Formula & Space group & Case & Functional & ΔE vs. the undeformed cell [meV/atom] & Mean in-plane normal stress in the tension-positive convention [GPa] \\
\hline
ordered Sn0.5Ge0.5Se0.125Te0.875 & Cm & biaxially strained by -2.25% in the (100) plane & DFT (r2SCAN) & 6.317 & -1.466 \\